Computed values

Calculations on the etch step (*O)SiF3 + Cl(g) → *O• + SiClF3(g) (Cl• breaking the last Si-O back bond, from the Si side; once the site has reacted with 2 HF) on a-SiO<sub>2</sub> with 4.1 F/nm² (at a site where one Si atom starts bonded to F at 1.56, F at 1.57, F at 1.57, O at 1.60 Å, 1.45 nm² cell) with transition-state theory on HSE06-D3(BJ)//r²SCAN+rVV10 (remark: this method missed its lab check on barriers; one patch of a glass that a learned potential made; one site of one small amorphous model; semilocal DFT tends to lower or remove radicals' barriers; the products lie above the transition state; the surface is metastable, as it has a lower form) yield a log10 of the first-order rate constant in s⁻¹ for reaction of the adsorbed reactant at 25 °C of -13.2 and a log10 of the first-order rate constant in s⁻¹ for reaction of the adsorbed reactant at 250 °C of -2.3. With transition-state theory on r²SCAN+rVV10, we obtain for the reaction AlMe2* → AlMe* + Me* (further dissociation; following AlMe3 → AlMe2* + Me*; the grafted Al is bonded to three N and one Si of the surface) on bare β-Si3N4(0001) (1.50 nm² cell) (remark: not checked against measurements; a ligand had already left the adsorbed group, unlike in the equation; a lower path may exist; the starting fragment isn't quite the equation's) a log₁₀(k/s⁻¹) for barrier crossing at 100 °C of -3.6, a log₁₀(k/s⁻¹) for barrier crossing at 200 °C of -0.2, a log₁₀(k/s⁻¹) for barrier crossing at 300 °C of 1.9 and a log₁₀(k/s⁻¹) for barrier crossing at 400 °C of 3.5.